Q: What does GGA-PBEsol give for a perovskite superlattice with SrTiO$_{3}$ and BaZrO$_{3}$ layered parallel to the (111) plane (2/2 cation-layer stacking, stress-free) (remark: not checked against measurements)?
A: The ΔE vs. 0.5 SrTiO$_{3}$ (perovskite) + 0.5 BaZrO$_{3}$ (perovskite) is 143.5 meV per formula unit.

Task: estimate the r²SCAN result for an H atom (neighbours Ga at 1.55 Å (which has 4 O); nearest O at 2.35 and 2.44 Å) at interstitial H (charge -1; as H on metal; nearest metals Ga at 1.6 Å, Ga at 2.3 Å, Ga at 2.6 Å, Ga at 3.0 Å and Ga at 3.2 Å) in amorphous Ga-Zn-O with Ga:Zn = 5:1 (remark: such values missed their lab check, which had only other elements; a learned potential made the glass; usually not the lowest form at this charge).
Answer: electric quadrupole coupling constant C_Q of the ²H nucleus 0.078 MHz and EFG asymmetry parameter η 0.19

Task: estimate the r²SCAN result for Fe on Hf's site in HfN in Fm-3m.
Answer: Bader charge on Fe 0.99 e, atomic magnetic moment of iron 3.06 μ_B, relaxation volume -2.3 Å³ and shortest Fe-N interatomic distance 2.30 Å

Q: What does optB88-vdW//rev-vdW-DF2 give for the reaction Rh(cod)(Cp)* + O* → Rh(cod)* + cyclo[CH(O)CHCHCHCH]* on Rh(211) precovered with 7.9 O per nm² (1.78 nm² cell, cod: 1,5-cyclooctadiene) (remark: the same calculation in rev-vdW-DF2 missed its lab check on clean surfaces' barriers; the surface itself rearranges; the layer rearranges into a higher form than its reference, and a lower one may exist; an adsorbate's ring lies on the surface, and has nearly left its metal; the barrier may be too high, as the path starts above the reactants' lowest state; the barrier may be too low, as DFT didn't follow the whole path; DFT didn't follow the whole path)?
A: The E$_{a}$ relative to separately adsorbed reactants is 1.54 eV.

Q: What does HSE06 ΔSCF on r²SCAN geometries give for an O atom (of a hydroxyl; neighbours Ga at 1.96 Å (which has 5 O), In at 2.17 Å (4 O); H at 0.978 Å; 0.98 Å from the defect) at interstitial H (charge -1; as a hydroxyl; nearest metals Ga at 2.4 Å, In at 2.8 Å, Ga at 2.9 Å, Ga at 3.1 Å and Ga at 3.4 Å) in amorphous In-Ga-O with In:Ga = 1:2 (remark: a learned potential made the glass; metals trap two of the electrons, and in HSE06 such forms are almost never as stable as charge +1; without the cell's charged background, about 0.2 eV higher per unit of positive charge)?
A: The oxygen 1s core-level binding energy minus its mean value in the film without defects is 0.76 eV.

Q: What does r²SCAN give for an O atom (bonded to 1 In, 1 Ga and 1 Zn; 2.57 Å from the defect) at interstitial H (charge +1; as a hydroxyl; nearest metals Ga at 2.3 Å, Ga at 2.4 Å, In at 2.8 Å, Ga at 2.9 Å and In at 3.0 Å) in amorphous oxide with a metal composition of In:Ga:Zn = 1:2:1 (remark: such values missed their lab check; a learned potential made the glass; includes a lasting rearrangement of the glass)?
A: The nuclear quadrupole coupling constant C_Q of ¹⁷O is 4.08 MHz and the EFG asymmetry parameter η is 0.68.

Task: estimate the PBEsol ΔSCF on HSE06 geometries result for a Ga atom (bonded to 3 N at 1.95 to 1.99 Å and 1 Ga at 2.84 Å; 1.9 Å from the defect's centre; 6.0 Å into the GaN from the interface at the Ga face (0001) of GaN) at an N vacancy (charge 0; spin moment 1 μB; 6.0 Å into the GaN from the interface at the N face (000-1) of GaN) in a stack of slab of GaN with Si$_{3}$N$_{4}$-covered polar faces (remark: atoms' shifts narrowly missed their lab check; one small model of the interface; the mean of any spin-split line).
Answer: ΔE$_{B}$(Ga 2p) relative to the same atom in the defect-free system -0.27 eV

Task: estimate the rev-vdW-DF2//r²SCAN+rVV10 result for the etch step (*Ge)3Ge(NH2) + HCl(g) → (*Ge)2GeCl(NH2) + *GeH (HCl breaking the Ge-Ge back bond) on Ge(111), with one H on each top Ge atom (1.25 nm² cell) (remark: r2SCAN+rVV10 missed its lab check on barriers; a higher saddle may lie on the way).
Answer: energy barrier from the adsorbed state 1.90 eV, transition state energy with respect to the separated reactants 1.23 eV and reverse activation barrier, E$_{a}$,rev 0.89 eV

Task: estimate the one-shot HSE06 on r²SCAN+rVV10 orbitals and geometries result for an unsupported (010) nanosheet comprising 6 cationic layers of orthorhombic Pbcn-HfO$_{2}$ (orientation given for a 4.9 × 5.7 × 5.2 Å bulk cell, each surface carrying 1 adsorbed H$_{2}$O per 25 Å²) (remark: not checked against measurements; it may have no barrier to the lower form; sensitive to the arrangement of H; only metastable; the k-mesh can miss a band edge).
Answer: electron affinity from the bulk CBM, averaged over both surfaces 1.41 eV

Task: estimate the optB86b-vdW on r²SCAN geometries result for K migration by the vacancy mechanism in MoP in P-6m2 (on Mo's site, paired with a vacancy of Mo) (remark: not checked against measurements; a structure wasn't relaxed in its final electronic state).
Answer: solute–vacancy binding energy (positive = attractive) 0.39 eV

Task: estimate the r²SCAN ΔSCF on r²SCAN+rVV10 geometries result for a C atom (bonded to 3 H and C) of intact adsorbed EtOH on amorphous Ta$_{2}$O$_{5}$ with 4.7 OH groups/nm² (surface coverage 0.79 nm⁻²) (remark: not checked against measurements; one small patch, and a learned potential made the glass; the surface is metastable, as it has a lower form).
Answer: core-level shift of C 1s with respect to the C bonded to 3 H and C in gaseous ethanol -0.80 eV, initial-state part of the C 1s shift (relative to C bonded to 3 H and C in gaseous EtOH) 0.29 eV and final-state (screening) part of the C 1s shift (relative to C bonded to 3 H and C in gaseous EtOH) -1.09 eV

Task: estimate the LAK on r²SCAN geometries result for a Ga atom (bonded to 4 O; 2.93 Å from the defect) at an O vacancy with one H 2.2 Å away (charge -1; as H on metal; the missing O was bonded to 2 In and 1 Ga; the metals nearest to the vacant site are In at 1.4 Å, In at 1.9 Å, Ga at 2.9 Å, Zn at 3.0 Å and Ga at 3.1 Å) in low-density amorphous InGaZnO$_{4}$ (5.53 g/cm³) (remark: such values missed their lab check; a learned potential made the glass; it may ionize in a larger cell; metals trap two of the electrons, and in HSE06 such forms are almost never as stable as charge +1).
Answer: nuclear quadrupole coupling constant C_Q of ⁷¹Ga 14.6 MHz

Q: What does HISS give for an As vacancy with added F near the interface of Al2O3 on cation-terminated In0.5Ga0.5As(001) (2.0 Å into the In0.5Ga0.5As from interface 1, the upper cation-terminated (001) face of In0.5Ga0.5As against Al2O3) (remark: one site in one model; one charge is only metastable; the same calculation in HSE06 missed its lab check)?
A: The ε(0/-1) − E$_{VBM}$, In$_{0.5}$Ga$_{0.5}$As is 1.68 eV, the ε(0/-2) − E$_{VBM}$, In$_{0.5}$Ga$_{0.5}$As is 1.40 eV and the ε(-1/-2) − E$_{VBM}$, In$_{0.5}$Ga$_{0.5}$As is 1.11 eV.

Q: What does harmonic transition-state theory on RPBE//rev-vdW-DF2 give for the reaction ScCp2Cl* → ScCp2* + Cl* on Al/Sc-terminated Al3Sc(111) precovered with 10.3 H per nm² (lateral cell area: 2.03 nm²) (remark: any barrier to entering the layer is left out; may be too fast, as any rise to the separated fragments isn't counted)?
A: The log10 γ (reaction probability per gas-phase collision with the surface, no blocking by the layer, 300 °C) is -14.0.

Task: estimate the r²SCAN ΔSCF on r²SCAN+rVV10 geometries result for a Mo atom (in Cl2MoO2; bonded to 2 O and 2 Cl, and to Cl of the surface) of reacted MoO2Cl2 (turned into Cl3MoO2 (with Cl from the slab, on Si)) on Cl-terminated Si$_{0.5}$Ge$_{0.5}$(100)-(2×1) (one Cl per dimer atom) (surface coverage 0.82 nm⁻²) (remark: its lab check passed, but had no case like this; one random arrangement of the alloy; its calibration, in a metal, may not carry over; other products may be lower; less sure, as electrons probably drifted into a level that the hole pulls down; functionals disagree widely; less sure for a transition metal in a compound).
Answer: binding energy E$_{b}$ of the molybdenum 3d5/2 level with respect to the vacuum level of the surface without adsorbates (calibrated to one measured line) 237.01 eV

Task: estimate the HSE06 on r²SCAN+rVV10 geometries result for 16-formula-unit rock-salt MgO supercell with 1 Zr_Mg and 1 V_Mg (stress-free I4/mmm cell, most stable atomic arrangement found) (remark: not checked against measurements).
Answer: calculated VBM–CBM gap 6.50 eV